First-principles data

TiHfPbSrO6 in I-4 by LDA+U (remark: doubtful: the cell and its end members may not have kept one structure) → mixing energy relative to Sr2HfTiO6 and Pb2HfTiO6 in the I4/m structure -0.336 meV per atom